DFT (r2SCAN) predicts that an isolated [2-1-10] wire in vacuum, 0.62 nm in diameter, of elemental ruthenium (P6$_3$/mmc) (6-atom repeat unit, axial transport at 300 K) (remark: not checked against measurements; magnetic here, unlike the bulk, perhaps spuriously; functionals differ widely on its moments) has a G$_{ball}$ of 3.91 G₀, a ballistic conductance per unit cross-sectional area of 1.01 ×10¹⁵ S/m², a Sharvin conductance per unit area relative to the bulk value of 0.693, a conductivity ratio σ/σ$_{bulk}$ assuming equal, constant relaxation times of 0.359 and a G↑/(G↑ + G↓) in the ballistic limit (↑ = majority spin) of 37 %.

RPBE on rescaled r²SCAN geometries predicts that an isolated [110] wire in vacuum, 0.8 nm in diameter, of wolfram (Im-3m) (14-atom repeat unit, axial transport at 300 K) (remark: not checked against measurements; functionals differ widely on its moments; the k-mesh may miscount a channel) has a G$_{ball}$ of 6.52 G₀, a ballistic conductance per unit cross-sectional area of 0.998 ×10¹⁵ S/m², a Sharvin conductance per unit area relative to the bulk value of 1.22 and a conductivity ratio σ/σ$_{bulk}$ assuming equal, constant relaxation times of 0.380.

PBEsol on rescaled r²SCAN geometries gives an isolated [100] wire in vacuum, 1.17 nm in diameter, of IrAl (Pm-3m) (24 atoms per unit cell, composition Al$_{12}$Ir$_{12}$, T = 300 K, transport along the wire axis) (remark: not checked against measurements) a G$_{ball}$ of 11.8 G₀, a ballistic conductance per unit cross-sectional area of 0.854 ×10¹⁵ S/m², a Sharvin conductance per unit area relative to the bulk value of 2.49 and a conductivity ratio σ/σ$_{bulk}$ assuming equal, constant relaxation times of 2.49.

DFT (r2SCAN) predicts that an isolated [100] wire in vacuum, 1.32 nm in diameter, of elemental tantalum (Im-3m) (25-atom repeat unit, axial transport at 300 K) (remark: not checked against measurements; magnetic here, unlike the bulk, perhaps spuriously; functionals differ widely on its moments) has a G$_{ball}$ of 22.6 G₀, a ballistic conductance per unit cross-sectional area of 1.28 ×10¹⁵ S/m², a Sharvin conductance per unit area relative to the bulk value of 0.728, a conductivity ratio σ/σ$_{bulk}$ assuming equal, constant relaxation times of 0.582 and a G↑/(G↑ + G↓) in the ballistic limit (↑ = majority spin) of 53 %.

PBEsol on rescaled r²SCAN geometries predicts that an isolated [111] wire in vacuum, 1.33 nm in diameter, of ruthenium monoaluminide (Pm-3m) (54 atoms per unit cell, composition Al$_{27}$Ru$_{27}$, T = 300 K, transport along the wire axis) (remark: not checked against measurements; functionals differ widely on its moments; the k-mesh may miscount a channel) has a ballistic electrical conductance for a chemical potential shift of -0.2 eV of 10.1 G₀, a ballistic electrical conductance for a chemical potential shift of -0.1 eV of 10.5 G₀, a ballistic electrical conductance for a chemical potential shift of +0.1 eV of 11.2 G₀ and a ballistic electrical conductance for a chemical potential shift of +0.2 eV of 8.53 G₀.

DFT (r2SCAN) gives an isolated [10-10] wire in vacuum, 0.95 nm in diameter, of osmium (P6$_3$/mmc) (24-atom repeat unit, axial transport at 300 K) (remark: not checked against measurements; magnetic here, unlike the bulk, perhaps spuriously; functionals differ widely on its moments) a G$_{ball}$ of 4.95 G₀, a ballistic conductance per unit cross-sectional area of 0.540 ×10¹⁵ S/m², a Sharvin conductance per unit area relative to the bulk value of 0.481, a conductivity ratio σ/σ$_{bulk}$ assuming equal, constant relaxation times of 0.207 and a G↑/(G↑ + G↓) in the ballistic limit (↑ = majority spin) of 58 %.

DFT (r2SCAN) predicts that an isolated [110] wire in vacuum, 0.92 nm in diameter, of tantalum monophosphide (I4$_1$md) (20 atoms per unit cell, composition Ta$_{10}$P$_{10}$, T = 300 K, transport along the wire axis) (remark: not checked against measurements) has a ballistic electrical conductance for a chemical potential shift of -0.2 eV of 4.44 G₀, a ballistic electrical conductance for a chemical potential shift of -0.1 eV of 3.80 G₀, a ballistic electrical conductance for a chemical potential shift of +0.1 eV of 3.78 G₀ and a ballistic electrical conductance for a chemical potential shift of +0.2 eV of 3.27 G₀.

DFT (r2SCAN) predicts that an isolated [100] wire in vacuum, 0.75 nm in diameter, of copper (Fm-3m) (14-atom repeat unit, axial transport at 300 K) (remark: not checked against measurements) has a G$_{ball}$ of 6.84 G₀, a ballistic conductance per unit cross-sectional area of 1.18 ×10¹⁵ S/m², a Sharvin conductance per unit area relative to the bulk value of 1.07 and a conductivity ratio σ/σ$_{bulk}$ assuming equal, constant relaxation times of 0.876.

PBEsol on rescaled r²SCAN geometries gives an isolated [100] wire in vacuum, 0.43 nm in diameter, of nickel disilicide (Fm-3m) (6 atoms per unit cell, composition Ni$_2$Si$_4$, T = 300 K, transport along the wire axis) (remark: not checked against measurements; partly reconstructed from the ideal cut) a ballistic electrical conductance for a chemical potential shift of -0.2 eV of 1.02 G₀, a ballistic electrical conductance for a chemical potential shift of -0.1 eV of 0.706 G₀, a ballistic electrical conductance for a chemical potential shift of +0.1 eV of 0.999 G₀ and a ballistic electrical conductance for a chemical potential shift of +0.2 eV of 1.96 G₀.

PBEsol + non-self-consistent spin-orbit coupling on rescaled r²SCAN geometries predicts that an isolated [110] wire in vacuum, 1.29 nm in diameter, of niobium monoarsenide (I4$_1$md) (36 atoms per unit cell, composition Nb$_{18}$As$_{18}$, T = 300 K, transport along the wire axis) (remark: not checked against measurements; partly reconstructed from the ideal cut; the k-mesh may miscount a channel) has a ballistic electrical conductance for a chemical potential shift of -0.2 eV of 5.59 G₀, a ballistic electrical conductance for a chemical potential shift of -0.1 eV of 5.45 G₀, a ballistic electrical conductance for a chemical potential shift of +0.1 eV of 4.03 G₀ and a ballistic electrical conductance for a chemical potential shift of +0.2 eV of 4.20 G₀.

PBEsol on rescaled r²SCAN geometries gives an isolated [10-10] wire in vacuum, 0.81 nm in diameter, of molybdenum monophosphide (P-6m2) (20 atoms per unit cell, composition Mo$_{10}$P$_{10}$, T = 300 K, transport along the wire axis) (remark: not checked against measurements; partly reconstructed from the ideal cut; gapped, so only thermal carriers conduct and the value is very unsure) a G$_{ball}$ of 0.546 G₀, a ballistic conductance per unit cross-sectional area of 0.0834 ×10¹⁵ S/m², a Sharvin conductance per unit area relative to the bulk value of 0.135 and a conductivity ratio σ/σ$_{bulk}$ assuming equal, constant relaxation times of 0.0235.

PBEsol on rescaled r²SCAN geometries predicts that an isolated [100] wire in vacuum, 0.8 nm in diameter, of tungsten silicide (I4/mmm) (12 atoms per unit cell, composition W$_4$Si$_8$, T = 300 K, transport along the wire axis) (remark: not checked against measurements; very sensitive to the Fermi level) has a G$_{ball}$ of 2.45 G₀, a ballistic conductance per unit cross-sectional area of 0.379 ×10¹⁵ S/m², a Sharvin conductance per unit area relative to the bulk value of 2.79 and a conductivity ratio σ/σ$_{bulk}$ assuming equal, constant relaxation times of 1.15.

DFT (r2SCAN) gives an isolated [100] wire in vacuum, 0.45 nm in diameter, of platinum monosilicide (Pnma) (6 atoms per unit cell, composition Pt$_3$Si$_3$, T = 300 K, transport along the wire axis) (remark: not checked against measurements; partly reconstructed from the ideal cut; gapped, so only thermal carriers conduct and the value is very unsure) a G$_{ball}$ of 0.0002 G₀, a ballistic conductance per unit cross-sectional area of 0.0001 ×10¹⁵ S/m², a Sharvin conductance per unit area relative to the bulk value of 0.0003 and a conductivity ratio σ/σ$_{bulk}$ assuming equal, constant relaxation times of 0.000.

r²SCAN on rescaled PBEsol geometries predicts that an isolated [110] wire in vacuum, 0.85 nm in diameter, of cobalt monoaluminide (Pm-3m) (20 atoms per unit cell, composition Al$_{10}$Co$_{10}$, T = 300 K, transport along the wire axis) (remark: not checked against measurements; very sensitive to the Fermi level) has a G$_{ball}$ of 2.04 G₀, a ballistic conductance per unit cross-sectional area of 0.281 ×10¹⁵ S/m², a Sharvin conductance per unit area relative to the bulk value of 0.741, a conductivity ratio σ/σ$_{bulk}$ assuming equal, constant relaxation times of 0.505 and a G↑/(G↑ + G↓) in the ballistic limit (↑ = majority spin) of 66 %.

PBEsol on rescaled r²SCAN geometries gives an isolated [100] wire in vacuum, 1.31 nm in diameter, of metallic silver (Fm-3m) (32-atom repeat unit, axial transport at 300 K) (remark: not checked against measurements) a ballistic electrical conductance for a chemical potential shift of -0.2 eV of 10.7 G₀, a ballistic electrical conductance for a chemical potential shift of -0.1 eV of 11.1 G₀, a ballistic electrical conductance for a chemical potential shift of +0.1 eV of 14.0 G₀ and a ballistic electrical conductance for a chemical potential shift of +0.2 eV of 13.0 G₀.

PBEsol + non-self-consistent spin-orbit coupling on rescaled r²SCAN geometries gives an isolated [111] wire in vacuum, 0.77 nm in diameter, of gold (Fm-3m) (19-atom repeat unit, axial transport at 300 K) (remark: not checked against measurements; partly reconstructed from the ideal cut) a ballistic electrical conductance for a chemical potential shift of -0.2 eV of 4.08 G₀, a ballistic electrical conductance for a chemical potential shift of -0.1 eV of 3.27 G₀, a ballistic electrical conductance for a chemical potential shift of +0.1 eV of 2.87 G₀ and a ballistic electrical conductance for a chemical potential shift of +0.2 eV of 2.74 G₀.

RPBE on rescaled r²SCAN geometries gives an isolated [111] wire in vacuum, 2.1 nm in diameter, of aluminium (Fm-3m) (151-atom repeat unit, axial transport at 300 K) (remark: not checked against measurements; the k-mesh may miscount a channel) a ballistic electrical conductance for a chemical potential shift of -0.2 eV of 26.9 G₀, a ballistic electrical conductance for a chemical potential shift of -0.1 eV of 31.1 G₀, a ballistic electrical conductance for a chemical potential shift of +0.1 eV of 31.5 G₀ and a ballistic electrical conductance for a chemical potential shift of +0.2 eV of 28.3 G₀.

DFT (r2SCAN) predicts that an isolated [100] wire in vacuum, 1.68 nm in diameter, of iridium (Fm-3m) (60-atom repeat unit, axial transport at 300 K) (remark: not checked against measurements; the k-mesh may miscount a channel) has a G$_{ball}$ of 22.9 G₀, a ballistic conductance per unit cross-sectional area of 0.796 ×10¹⁵ S/m², a Sharvin conductance per unit area relative to the bulk value of 0.394 and a conductivity ratio σ/σ$_{bulk}$ assuming equal, constant relaxation times of 0.193.

DFT (r2SCAN) predicts that an isolated [2-1-10] wire in vacuum, 0.84 nm in diameter, of niobium disilicide (P6$_2$22) (18 atoms per unit cell, composition Nb$_6$Si$_{12}$, T = 300 K, transport along the wire axis) (remark: not checked against measurements; partly reconstructed from the ideal cut) has a ballistic electrical conductance for a chemical potential shift of -0.2 eV of 3.39 G₀, a ballistic electrical conductance for a chemical potential shift of -0.1 eV of 4.62 G₀, a ballistic electrical conductance for a chemical potential shift of +0.1 eV of 2.19 G₀ and a ballistic electrical conductance for a chemical potential shift of +0.2 eV of 2.95 G₀.

PBEsol + non-self-consistent spin-orbit coupling on rescaled r²SCAN geometries gives an isolated [110] wire in vacuum, 0.47 nm in diameter, of moly disilicide (I4/mmm) (6 atoms per unit cell, composition Mo$_2$Si$_4$, T = 300 K, transport along the wire axis) (remark: not checked against measurements; partly reconstructed from the ideal cut; functionals differ widely on its moments; its moments gain little, and may vanish with more k-points; very sensitive to the Fermi level) a G$_{ball}$ of 1.21 G₀, a ballistic conductance per unit cross-sectional area of 0.531 ×10¹⁵ S/m², a Sharvin conductance per unit area relative to the bulk value of 4.39 and a conductivity ratio σ/σ$_{bulk}$ assuming equal, constant relaxation times of 2.86.

PBEsol on rescaled r²SCAN geometries gives an isolated [2-1-10] wire in vacuum, 0.65 nm in diameter, of vanadium disilicide (P6$_2$22) (12 atoms per unit cell, composition V$_4$Si$_8$, T = 300 K, transport along the wire axis) (remark: not checked against measurements; partly reconstructed from the ideal cut; functionals differ widely on its moments) a G$_{ball}$ of 2.32 G₀, a ballistic conductance per unit cross-sectional area of 0.546 ×10¹⁵ S/m², a Sharvin conductance per unit area relative to the bulk value of 1.27, a conductivity ratio σ/σ$_{bulk}$ assuming equal, constant relaxation times of 1.67 and a G↑/(G↑ + G↓) in the ballistic limit (↑ = majority spin) of 40 %.

DFT (r2SCAN) gives an isolated [111] wire in vacuum, 0.85 nm in diameter, of nickel monoaluminide (Pm-3m) (24 atoms per unit cell, composition Al$_{12}$Ni$_{12}$, T = 300 K, transport along the wire axis) (remark: not checked against measurements) a ballistic electrical conductance for a chemical potential shift of -0.2 eV of 6.12 G₀, a ballistic electrical conductance for a chemical potential shift of -0.1 eV of 6.89 G₀, a ballistic electrical conductance for a chemical potential shift of +0.1 eV of 7.65 G₀ and a ballistic electrical conductance for a chemical potential shift of +0.2 eV of 9.05 G₀.

PBEsol on rescaled r²SCAN geometries predicts that an isolated [10-10] wire in vacuum, 0.97 nm in diameter, of tungsten monocarbide (P-6m2) (36 atoms per unit cell, composition W$_{18}$C$_{18}$, T = 300 K, transport along the wire axis) (remark: not checked against measurements; a slightly lower magnetic state may exist) has a G$_{ball}$ of 3.42 G₀, a ballistic conductance per unit cross-sectional area of 0.358 ×10¹⁵ S/m², a Sharvin conductance per unit area relative to the bulk value of 1.18 and a conductivity ratio σ/σ$_{bulk}$ assuming equal, constant relaxation times of 0.397.

RPBE on rescaled r²SCAN geometries predicts that an isolated [100] wire in vacuum, 0.42 nm in diameter, of nickel monosilicide (Pnma) (6 atoms per unit cell, composition Ni$_3$Si$_3$, T = 300 K, transport along the wire axis) (remark: not checked against measurements; partly reconstructed from the ideal cut; gapped, so only thermal carriers conduct and the value is very unsure) has a G$_{ball}$ of 0.0411 G₀, a ballistic conductance per unit cross-sectional area of 0.0221 ×10¹⁵ S/m², a Sharvin conductance per unit area relative to the bulk value of 0.0347 and a conductivity ratio σ/σ$_{bulk}$ assuming equal, constant relaxation times of 0.0092.

PBEsol on rescaled r²SCAN geometries predicts that an isolated [111] wire in vacuum, 0.75 nm in diameter, of rhodium monosilicide (P2$_1$3) (28 atoms per unit cell, composition Rh$_{14}$Si$_{14}$, T = 300 K, transport along the wire axis) (remark: not checked against measurements; partly reconstructed from the ideal cut; gapped, so only thermal carriers conduct and the value is very unsure) has a G$_{ball}$ of 0.252 G₀, a ballistic conductance per unit cross-sectional area of 0.0443 ×10¹⁵ S/m², a Sharvin conductance per unit area relative to the bulk value of 0.432 and a conductivity ratio σ/σ$_{bulk}$ assuming equal, constant relaxation times of 0.156.

PBEsol on rescaled r²SCAN geometries gives an isolated [110] wire in vacuum, 0.6 nm in diameter, of titanium monoaluminide (P4/mmm) (indices of the four-atom cell, 5 atoms per repeat, as Al3Ti2, 300 K, current along the wire) (remark: not checked against measurements) a ballistic electrical conductance for a chemical potential shift of -0.2 eV of 3.53 G₀, a ballistic electrical conductance for a chemical potential shift of -0.1 eV of 3.73 G₀, a ballistic electrical conductance for a chemical potential shift of +0.1 eV of 3.72 G₀ and a ballistic electrical conductance for a chemical potential shift of +0.2 eV of 3.85 G₀.

PBEsol on rescaled r²SCAN geometries predicts that an isolated [111] wire in vacuum, 0.56 nm in diameter, of elemental rhodium (Fm-3m) (12-atom repeat unit, axial transport at 300 K) (remark: not checked against measurements; a lower magnetic state may have been missed) has a ballistic electrical conductance for a chemical potential shift of -0.2 eV of 3.44 G₀, a ballistic electrical conductance for a chemical potential shift of -0.1 eV of 3.85 G₀, a ballistic electrical conductance for a chemical potential shift of +0.1 eV of 3.01 G₀ and a ballistic electrical conductance for a chemical potential shift of +0.2 eV of 3.74 G₀.

DFT (r2SCAN) predicts that a free-standing 0.59 nm diameter [100] nanowire of TiSi (Pnma) (12 atoms per repeat, as Ti6Si6, 300 K, current along the wire) (remark: not checked against measurements; partly reconstructed from the ideal cut; magnetic here, unlike the bulk, perhaps spuriously; gapped, so only thermal carriers conduct and the value is very unsure) has a G$_{ball}$ of 0.0021 G₀, a ballistic conductance per unit cross-sectional area of 0.0006 ×10¹⁵ S/m², a Sharvin conductance per unit area relative to the bulk value of 0.0026 and a conductivity ratio σ/σ$_{bulk}$ assuming equal, constant relaxation times of 0.0009.

PBEsol on rescaled r²SCAN geometries gives an isolated [111] wire in vacuum, 1.68 nm in diameter, of scandium trialuminide (Pm-3m) (92 atoms per unit cell, composition Al$_{69}$Sc$_{23}$, T = 300 K, transport along the wire axis) (remark: not checked against measurements; the k-mesh may miscount a channel) a ballistic electrical conductance for a chemical potential shift of -0.2 eV of 6.50 G₀, a ballistic electrical conductance for a chemical potential shift of -0.1 eV of 5.88 G₀, a ballistic electrical conductance for a chemical potential shift of +0.1 eV of 5.26 G₀ and a ballistic electrical conductance for a chemical potential shift of +0.2 eV of 5.62 G₀.

DFT (r2SCAN) gives an isolated [111] wire in vacuum, 0.62 nm in diameter, of zirconium(III) nitride (Fm-3m) (20 atoms per unit cell, composition Zr$_{10}$N$_{10}$, T = 300 K, transport along the wire axis) (remark: not checked against measurements; magnetic here, unlike the bulk, perhaps spuriously) a ballistic electrical conductance for a chemical potential shift of -0.2 eV of 0.931 G₀, a ballistic electrical conductance for a chemical potential shift of -0.1 eV of 0.554 G₀, a ballistic electrical conductance for a chemical potential shift of +0.1 eV of 0.570 G₀ and a ballistic electrical conductance for a chemical potential shift of +0.2 eV of 1.40 G₀.

PBEsol + non-self-consistent spin-orbit coupling on rescaled r²SCAN geometries gives an isolated [110] wire in vacuum, 0.8 nm in diameter, of tantalum monoarsenide (I4$_1$md) (14 atoms per unit cell, composition Ta$_7$As$_7$, T = 300 K, transport along the wire axis) (remark: not checked against measurements; partly reconstructed from the ideal cut; very sensitive to the Fermi level) a G$_{ball}$ of 1.00 G₀, a ballistic conductance per unit cross-sectional area of 0.157 ×10¹⁵ S/m², a Sharvin conductance per unit area relative to the bulk value of 4.39 and a conductivity ratio σ/σ$_{bulk}$ assuming equal, constant relaxation times of 3.82.

RPBE on rescaled r²SCAN geometries predicts that an isolated [110] wire in vacuum, 0.45 nm in diameter, of columbium (Im-3m) (4-atom repeat unit, axial transport at 300 K) (remark: not checked against measurements; the k-mesh may miscount a channel; run without spin, though it may be magnetic) has a ballistic electrical conductance for a chemical potential shift of -0.2 eV of 5.92 G₀, a ballistic electrical conductance for a chemical potential shift of -0.1 eV of 5.95 G₀, a ballistic electrical conductance for a chemical potential shift of +0.1 eV of 4.71 G₀ and a ballistic electrical conductance for a chemical potential shift of +0.2 eV of 3.99 G₀.